DFT results

We ran SevenNet-l3i5 (machine-learned potential) on V3TiN4 (space group Pm-3m) (remark: doubtful: the cell and its end members may not have kept one structure) and found that its alloy formation enthalpy from the Fm-3m parent compounds TiN and VN is 14.35 meV/atom.